Formula  Case  Method  Remark  Elastic constant C44 [GPa]  Elastic constant C55 [GPa]  Elastic constant C66 [GPa]
polar o-phase of Hf0.5Zr0.5O2 (Pca2₁)  (001) thin film under +3% epitaxial strain, equal biaxial, one Hf16Zr16O64 SQS supercell, single-domain, Cartesian 1 along the longest lattice vector of the polar cell, 3 along +P with fluorite as the zero of polarization  r2SCAN meta-GGA  not checked against measurements  81  36  82
Y-substituted polar orthorhombic Hf0.5Zr0.5O2 with Y on 6.25% of cation sites and 1.56% of the O sites vacant to compensate it  (001) thin film under -3% epitaxial strain, equal biaxial, one Hf15Zr15Y2O63 SQS supercell, single-domain, Cartesian 1 along the longest lattice vector of the polar cell, 3 along +P with fluorite as the zero of polarization  DFT-LDA  not checked against measurements  87  94  141
Mg-substituted polar orthorhombic ZrO2 with Mg on 9.38% of cation sites and 4.69% of the O sites vacant to compensate it  0 GPa, Zr29Mg3O61 quasirandom supercell, single configuration, single domain, 1-axis on the long axis, 3-axis on the polarization vector as defined from cubic fluorite  DFT-LDA  not checked against measurements; a more distorted form of the stress-free polar phase is lower  55  68  80
Be-substituted polar orthorhombic Hf0.5Zr0.5O2 with Be on 9.38% of cation sites and 4.69% of the O sites vacant to compensate it  0 GPa, Zr15Hf14Be3O61 quasirandom supercell, single configuration, single domain, 1-axis on the long axis, 3-axis on the polarization vector as defined from cubic fluorite  DFT-LDA  not checked against measurements  71  79  94
polar Pca2₁ phase of HfO2 with 6.25 cat.% Si  (111) thin film under +1% epitaxial strain, equal biaxial, one Hf30Si2O64 SQS supercell, single-domain, Cartesian 1 along the longest lattice vector of the polar cell, 3 along +P with fluorite as the zero of polarization  DFT (PBEsol)  not checked against measurements  79  31  86
Mn-substituted polar orthorhombic ZrO2 with Mn on 3.12% of cation sites and 1.56% of the O sites vacant to compensate it  0 GPa, Zr31MnO63 quasirandom supercell, single configuration, single domain, 1-axis on the long axis, 3-axis on the polarization vector as defined from cubic fluorite  DFT (PBEsol)  not checked against measurements  75  76  110
polar Pca2₁ phase of ZrO2 with 18.8 cat.% Sn  0 GPa, Zr26Sn6O64 quasirandom supercell, single configuration, single domain, 1-axis on the long axis, 3-axis on the polarization vector as defined from cubic fluorite  r2SCAN meta-GGA  not checked against measurements  83  50  102